DFT results

pristine mixed-dimer-terminated InP(001)-2×4, neutral B atom on In's site, 2.77 nm² surface cell by RPBE//r²SCAN+rVV10 (remark: r2SCAN+rVV10 missed its lab check) => segregation energy from the sixth atomic layer to the top atomic layer (negative if favourable) 0.42 eV, segregation energy from the sixth atomic layer to the second atomic layer (a fourfold site next to two cations) (negative if favourable) -0.01 eV, segregation energy from the sixth atomic layer to the second atomic layer (a threefold site next to one cation) (negative if favourable) -0.19 eV, segregation energy from the sixth atomic layer to the fourth atomic layer (negative if favourable) -0.30 eV
bare GaP(110), neutral Be atom on Ga's site, 1.25 nm² surface cell by HSE06-D3(BJ)//r²SCAN+rVV10 (remark: r2SCAN+rVV10 missed its lab check; its electronic state is in doubt) => segregation energy from the sixth atomic layer to the top atomic layer (negative if favourable) -0.27 eV, segregation energy from the sixth atomic layer to the second atomic layer (negative if favourable) -0.02 eV, segregation energy from the sixth atomic layer to the third atomic layer (negative if favourable) -0.06 eV, segregation energy from the sixth atomic layer to the fourth atomic layer (negative if favourable) -0.04 eV
bare InAs(110), neutral Ge atom on In's site, 1.57 nm² surface cell by HSE06-D3(BJ)//r²SCAN+rVV10 (remark: r2SCAN+rVV10 missed its lab check) => segregation energy from the sixth atomic layer to the top atomic layer (negative if favourable) -0.58 eV, segregation energy from the sixth atomic layer to the second atomic layer (negative if favourable) -0.15 eV, segregation energy from the sixth atomic layer to the third atomic layer (negative if favourable) -0.08 eV, segregation energy from the sixth atomic layer to the fourth atomic layer (negative if favourable) -0.01 eV
bare AlAs(110), neutral Bi atom on As's site, 1.36 nm² surface cell by HSE06-D3(BJ)//r²SCAN+rVV10 (remark: r2SCAN+rVV10 missed its lab check) => segregation energy from the sixth atomic layer to the top atomic layer (negative if favourable) -0.78 eV, segregation energy from the sixth atomic layer to the second atomic layer (negative if favourable) -0.09 eV, segregation energy from the sixth atomic layer to the third atomic layer (negative if favourable) -0.13 eV, segregation energy from the sixth atomic layer to the fourth atomic layer (negative if favourable) -0.03 eV
bare InSb(110), neutral C atom on Sb's site, 1.80 nm² surface cell by r²SCAN+rVV10 (remark: this method missed its lab check) => segregation energy from the sixth atomic layer to the top atomic layer (negative if favourable) 0.22 eV, segregation energy from the sixth atomic layer to the second atomic layer (negative if favourable) -0.14 eV, segregation energy from the sixth atomic layer to the third atomic layer (negative if favourable) 0.11 eV, segregation energy from the sixth atomic layer to the fourth atomic layer (negative if favourable) -0.04 eV
bare GaP(110), neutral Al atom on Ga's site, 1.25 nm² surface cell by rev-vdW-DF2//r²SCAN+rVV10 (remark: r2SCAN+rVV10 missed its lab check) => segregation energy from the sixth atomic layer to the top atomic layer (negative if favourable) 0.23 eV, segregation energy from the sixth atomic layer to the second atomic layer (negative if favourable) -0.02 eV, segregation energy from the sixth atomic layer to the third atomic layer (negative if favourable) 0.01 eV, segregation energy from the sixth atomic layer to the fourth atomic layer (negative if favourable) 0.00 eV
bare InAs(110), neutral B atom on In's site, 1.57 nm² surface cell by r²SCAN+rVV10 (remark: this method missed its lab check) => segregation energy from the sixth atomic layer to the top atomic layer (negative if favourable) -0.36 eV, segregation energy from the sixth atomic layer to the second atomic layer (negative if favourable) -0.25 eV, segregation energy from the sixth atomic layer to the third atomic layer (negative if favourable) -0.09 eV, segregation energy from the sixth atomic layer to the fourth atomic layer (negative if favourable) -0.04 eV
bare InP(110), neutral N atom on P's site, 1.47 nm² surface cell by HSE06-D3(BJ)//r²SCAN+rVV10 (remark: r2SCAN+rVV10 missed its lab check) => segregation energy from the sixth atomic layer to the top atomic layer (negative if favourable) -0.07 eV, segregation energy from the sixth atomic layer to the second atomic layer (negative if favourable) -0.20 eV, segregation energy from the sixth atomic layer to the third atomic layer (negative if favourable) 0.09 eV, segregation energy from the sixth atomic layer to the fourth atomic layer (negative if favourable) -0.02 eV
bare GaSb(110), neutral N atom on Sb's site, 1.58 nm² surface cell by HSE06-D3(BJ)//r²SCAN+rVV10 (remark: r2SCAN+rVV10 missed its lab check) => segregation energy from the sixth atomic layer to the top atomic layer (negative if favourable) -0.92 eV, segregation energy from the sixth atomic layer to the second atomic layer (negative if favourable) -0.66 eV, segregation energy from the sixth atomic layer to the third atomic layer (negative if favourable) -0.01 eV, segregation energy from the sixth atomic layer to the fourth atomic layer (negative if favourable) -0.10 eV
clean InSb(110), neutral Zn atom on In's site, 1.80 nm² cell by HSE06-D3(BJ)//r²SCAN+rVV10 (remark: r2SCAN+rVV10 missed its lab check; its electronic state is in doubt) => segregation energy from the sixth atomic layer to the top atomic layer (negative if favourable) -0.11 eV, segregation energy from the sixth atomic layer to the second atomic layer (negative if favourable) 0.10 eV, segregation energy from the sixth atomic layer to the third atomic layer (negative if favourable) -0.01 eV, segregation energy from the sixth atomic layer to the fourth atomic layer (negative if favourable) -0.02 eV